Computed values

Q: What does r2SCAN+rVV10 give for an O atom (in C8H19N2OW; bonded to H and W; accepting an H bond from O, donating an H bond to O) of the adsorbed product of the step O-W(NtBu)2(NMe2)* + H2O → O-W(NtBu)2(OH)* + HNMe2 (earlier: W(NtBu)2(NMe2)2 binds at O-H and loses NMe2 as HNMe2) on α-cristobalite SiO2(101) with 4.9 Q³ silanols/nm² (θ = 0.61 nm⁻²) (remark: the product may have lower forms)?
A: The length of the O–H bond is 0.97 Å, the length of the O–W bond is 1.92 Å, the H···A distance as acceptor A in O–H···A is 1.84 Å, the H···O hydrogen-bond length (as donor) is 2.17 Å and the z coordinate relative to the highest non-hydrogen atom of the slab without adsorbate is 1.6 Å.

Q: What does r2SCAN+rVV10 give for a surface O atom (bonded to H and 2 Al, and to Al of the adsorbate; donating 2 H bonds to O; 0.2 Å above the adsorbate-free surface's top heavy atom) beside the adsorbed product of the step O-H* + AlMe3 → O-AlMe2* + CH4 on hydroxylated (0001) surface of α-Al2O3 with a bridging OH density of 15.3 nm⁻² (θ = 0.73 nm⁻²) (remark: the product may have lower forms)?
A: The length of the O–H bond is 0.98 Å, the distance from O to its nearest bonded Al neighbour is 1.87 Å, the maximum O–Al bond length is 2.21 Å, the O–Al(ads) bond length is 1.94 Å and the H···O length of the shortest donated hydrogen bond is 1.96 Å.